DFT results

polar orthorhombic ZrO<sub>2</sub> (space group 29) with cation-site Sc at 12.5% and compensating O vacancies on 3.12% of the O sublattice, fully relaxed, single Zr<sub>28</sub>Sc<sub>4</sub>O<sub>62</sub> SQS | DFT (PBEsol) (remark: not checked against measurements) | mean optical permittivity 5.39
P21/c ZrO<sub>2</sub> co-doped with 3.12% Nb on the cation sublattice and 1.56% N on the anion sublattice, fully relaxed, single Zr<sub>31</sub>NbO<sub>63</sub>N SQS | DFT (PBEsol) (remark: not checked against measurements) | mean optical permittivity 5.42
P42/nmc Y:ZrO<sub>2</sub> (12.5% Y on the cation sublattice, 3.12% compensating V_O on the O sublattice, dopants filling adjacent (010) cation planes in sequence, indexed in the polar-phase cell), σ = 0, Zr<sub>28</sub>Y<sub>4</sub>O<sub>62</sub> supercell | DFT (PBEsol) (remark: the tetragonal cell is distorted, and is tetragonal only on average) | mean optical permittivity 5.37
ZrO<sub>2</sub>, tetragonal, S.G. P42/nmc, on a (001) polar-phase template at +1% epitaxial strain, each phase in its own minimum-energy orientation | DFT (PBEsol) (remark: not checked against measurements) | mean optical permittivity 5.52
tetragonal (P42/nmc) phase of Hf<sub>0.5</sub>Zr<sub>0.5</sub>O<sub>2</sub> doped with La on 6.25% of cation sites, with 1.56% of the O sites vacant for charge compensation, epitaxially strained to the (111) plane of the polar phase at -2% biaxial strain, in its own lowest-energy orientation, single Hf<sub>15</sub>Zr<sub>15</sub>La<sub>2</sub>O<sub>63</sub> SQS | DFT (PBEsol) (remark: not checked against measurements; the tetragonal cell is distorted, and is tetragonal only on average) | mean optical permittivity 5.22
tetragonal (P42/nmc) phase of HfO<sub>2</sub> doped with Ca on 6.25% of cation sites, with 3.12% of the O sites vacant for charge compensation, epitaxially strained to the (001) plane of the polar phase at +2% biaxial strain, in its own lowest-energy orientation, single Hf<sub>30</sub>Ca<sub>2</sub>O<sub>62</sub> SQS | r2SCAN+rVV10 (remark: not checked against measurements; the tetragonal cell is distorted, and is tetragonal only on average) | mean optical permittivity 4.57
P21/c HfO<sub>2</sub> with 3.12% of the cations replaced by Ti, fully relaxed, single Hf<sub>31</sub>TiO<sub>64</sub> SQS | DFT-LDA (remark: not checked against measurements) | mean optical permittivity 5.06
monoclinic (P21/c) HfO2 with Al on 12.5% of the cation sites and compensating vacancies on 3.12% of the O sites, with the dopants filling adjacent cation planes in turn, normal to the polar phase's b axis, stress-free, Hf28Al4O62 cell | hybrid DFT (HSE06) (remark: not checked against measurements) | mean optical permittivity 4.07
polar orthorhombic (Pca21) Hf<sub>0.25</sub>Zr<sub>0.75</sub>O<sub>2</sub>, fully relaxed, single Zr<sub>24</sub>Hf<sub>8</sub>O<sub>64</sub> SQS | r2SCAN+rVV10 (remark: not checked against measurements) | mean optical permittivity 4.98
Pca2_1 Hf<sub>0.5</sub>Zr<sub>0.5</sub>O<sub>2</sub>:(La,Ga) with 3.12% La and 3.12% Ga on the cation sublattice and 1.56% charge-compensating V_O on the O sublattice, fully relaxed, single Hf<sub>15</sub>Zr<sub>15</sub>LaGaO<sub>63</sub> SQS | DFT (r2SCAN) (remark: not checked against measurements) | mean optical permittivity 4.85
polar o-ZrO<sub>2</sub> co-doped on the cation sublattice with In (12.5%) and Nb (12.5%), fully relaxed, single Zr<sub>24</sub>In<sub>4</sub>Nb<sub>4</sub>O<sub>64</sub> SQS | r2SCAN+rVV10 (remark: not checked against measurements) | mean optical permittivity 5.18
W-doped polar orthorhombic (Pca2_1) Hf<sub>0.5</sub>Zr<sub>0.5</sub>O<sub>2</sub> with W on 6.25% of the cation sites and compensating vacancies on 3.12% of the cation sites, fully relaxed, single Zr<sub>15</sub>Hf<sub>14</sub>W<sub>2</sub>O<sub>64</sub> SQS | DFT (PBEsol) (remark: not checked against measurements) | mean optical permittivity 5.45
tetragonal Hf<sub>0.5</sub>Zr<sub>0.5</sub>O<sub>2</sub> in P42/nmc with Al at 12.5% and Si at 6.25% of the cation sites and O vacancies at 3.12% of the O sites for charge neutrality, fully relaxed, single Hf<sub>13</sub>Zr<sub>13</sub>Al<sub>4</sub>Si<sub>2</sub>O<sub>62</sub> SQS | r2SCAN+rVV10 (remark: not checked against measurements; the tetragonal cell is distorted, and is tetragonal only on average) | mean optical permittivity 4.51
tetragonal ZrO<sub>2</sub> in P42/nmc with Al at 3.12% and Y at 3.12% of the cation sites and O vacancies at 1.56% of the O sites for charge neutrality, fully relaxed, single Zr<sub>30</sub>AlYO<sub>63</sub> SQS | DFT (r2SCAN) (remark: not checked against measurements) | mean optical permittivity 4.97
tetragonal (P42/nmc) phase of Hf<sub>0.5</sub>Zr<sub>0.5</sub>O<sub>2</sub> doped with Ga on 12.5% of cation sites, with 3.12% of the O sites vacant for charge compensation, epitaxially strained to the (111) plane of the polar phase at 0% biaxial strain, in its own lowest-energy orientation, single Hf<sub>14</sub>Zr<sub>14</sub>Ga<sub>4</sub>O<sub>62</sub> SQS | r2SCAN+rVV10 (remark: not checked against measurements; the tetragonal cell is distorted, and is tetragonal only on average) | mean optical permittivity 4.77
t-phase (P42/nmc) HfO<sub>2</sub> with Ta dopants on 12.5% and compensating vacancies on 3.12% of the cation sublattice, fully relaxed, single Hf<sub>27</sub>Ta<sub>4</sub>O<sub>64</sub> SQS | hybrid DFT (HSE06) (remark: not checked against measurements; the tetragonal cell is distorted, and is tetragonal only on average) | mean optical permittivity 4.48